SnSiO$_4$ (I4$_1$/a, No. 88) by DFT (PBEsol) → minimum optical phonon frequency ω$_{min}$ at the Γ point (imaginary modes negative) 156.8 cm-1, ⟨ε$_∞$⟩ 4.468, direction-averaged n(0) 2.114, refractive index difference n$_e$ − n$_o$ 0.016
GeSiC2 (R3m), -1% uniaxial strain along [0001] by DFT (PBEsol) → minimum optical phonon frequency ω$_{min}$ at the Γ point (imaginary modes negative) 159.5 cm-1, average κ$_L$ at room temperature 193.1 W/(m·K), lattice thermal conductivity κ$_⊥$ (normal to c) at room temperature 223.3 W/(m·K), c-axis phonon thermal conductivity κ$_{ph}$ at room temperature 132.6 W/(m·K), directionally averaged lattice thermal conductivity at room temperature without isotope scattering 251.0 W/(m·K)
PtTaSe$_3$Te (Cm, No. 8) by r2SCAN+D3(BJ) → minimum optical phonon frequency ω$_{min}$ at the Γ point (imaginary modes negative) 68.16 cm-1
ZrTiPt2Si2 (P-4m2) by DFT-LDA → minimum optical phonon frequency ω$_{min}$ at the Γ point (imaginary modes negative) 106.8 cm-1
niobium(IV) sulfide (NbS$_2$) (R$\bar{3}$m, No. 166), at 1.5 GPa by GFN1-xTB (tight binding) → minimum optical phonon frequency ω$_{min}$ at the Γ point (imaginary modes negative) 168.2 cm-1
Al$_3$Au$_4$ (I4/mmm, No. 139), +1.8% shear strain between [110] and [001] by EAM (force field) (remark: doubtful: it relaxed to a cell whose proportions differ from the given one's by over 8%) → minimum optical phonon frequency ω$_{min}$ at the Γ point (imaginary modes negative) 40.50 cm-1
ilmenite-type zinc metasilicate (R$\bar{3}$, No. 148), at 10 GPa by r2SCAN meta-GGA → minimum optical phonon frequency ω$_{min}$ at the Γ point (imaginary modes negative) 165.3 cm-1, ⟨ε$_∞$⟩ 3.491, direction-averaged n(0) 1.869, refractive index difference n$_e$ − n$_o$ 0.016; vs experiment: ZnSiO3 (amorphous) at ambient pressure: refractive index = 1.65 (at 589 nm)
SrScZn2Ga2 (P-3m1) by r2SCAN meta-GGA → minimum optical phonon frequency ω$_{min}$ at the Γ point (imaginary modes negative) 88.99 cm-1
Al$_4$GaN$_5$ (I4/m, No. 87) by SevenNet-l3i5 (machine-learned potential) → minimum optical phonon frequency ω$_{min}$ at the Γ point (imaginary modes negative) 187.8 cm-1
Rb$_2$HOBr (P2$_1$/m, No. 11), -1% uniaxial strain along [001] by DFT (PBEsol) → minimum optical phonon frequency ω$_{min}$ at the Γ point (imaginary modes negative) 34.26 cm-1, ⟨ε$_∞$⟩ 2.612, direction-averaged n(0) 1.616
alpha-Ga$_4$GeO$_8$ by r2SCAN meta-GGA → minimum optical phonon frequency ω$_{min}$ at the Γ point (imaginary modes negative) 109.9 cm-1, ⟨ε$_∞$⟩ 3.620, direction-averaged n(0) 1.903
Ag$_4$SrSb$_2$ (R$\bar{3}$m, No. 166) by DFT (PBEsol) → minimum optical phonon frequency ω$_{min}$ at the Γ point (imaginary modes negative) 44.22 cm-1
Ni$_2$ZnSi$_2$ (I4/mmm, No. 139) by PET-OMat-S (machine-learned potential) → minimum optical phonon frequency ω$_{min}$ at the Γ point (imaginary modes negative) -38.94 cm-1
Cu$_2$ZrLaSb$_2$ (P$\bar{3}$m1, No. 164) by HSE06 hybrid DFT → minimum optical phonon frequency ω$_{min}$ at the Γ point (imaginary modes negative) 75.14 cm-1
cadmium silicon diphosphide (CdSiP$_2$) (Pna2$_1$, No. 33) by DFT (PBEsol) → minimum optical phonon frequency ω$_{min}$ at the Γ point (imaginary modes negative) 56.04 cm-1
ZnPd$_2$Mg$_6$ (P$\bar{3}$m1, No. 164) by DFT (PBEsol) → minimum optical phonon frequency ω$_{min}$ at the Γ point (imaginary modes negative) 45.29 cm-1
L12 titanium trialuminide, +1% biaxial strain in the (001) plane, other dimensions held by DFT (PBEsol) → minimum optical phonon frequency ω$_{min}$ at the Γ point (imaginary modes negative) 251.5 cm-1
ZnNiPtHf (F$\bar{4}$3m, No. 216), +2% biaxial strain in the (111) plane by HSE06 hybrid DFT → minimum optical phonon frequency ω$_{min}$ at the Γ point (imaginary modes negative) 81.81 cm-1
HgCd$_3$S$_2$Se$_2$ (R3m, No. 160), +2% biaxial strain in the (10-10) plane by PET-MAD-S 1.6 (machine-learned potential) → minimum optical phonon frequency ω$_{min}$ at the Γ point (imaginary modes negative) 22.66 cm-1
YClBr$_2$ (C2/m, No. 12), +2.25% biaxial strain in the (001) plane by PET-MAD-S 1.6+D3(BJ) (machine-learned potential) → minimum optical phonon frequency ω$_{min}$ at the Γ point (imaginary modes negative) 39.48 cm-1
GaIn$_5$N$_6$ (C222, No. 21) by r2SCAN meta-GGA → minimum optical phonon frequency ω$_{min}$ at the Γ point (imaginary modes negative) 106.9 cm-1, average κ$_L$ at room temperature 62.31 W/(m·K), directionally averaged lattice thermal conductivity at room temperature without isotope scattering 63.19 W/(m·K)
Cd$_3$BeTeS$_3$ (R3m, No. 160) by PET-MAD-S 1.6 (machine-learned potential) → minimum optical phonon frequency ω$_{min}$ at the Γ point (imaginary modes negative) 47.38 cm-1
Zn$_4$CdSeTe$_4$ (Imm2, No. 44) by MACE-MPA-0 (machine-learned potential) → minimum optical phonon frequency ω$_{min}$ at the Γ point (imaginary modes negative) 39.25 cm-1
OsNb$_{11}$ (Immm, No. 71), at 3 GPa by DFT (PBEsol) → minimum optical phonon frequency ω$_{min}$ at the Γ point (imaginary modes negative) 117.2 cm-1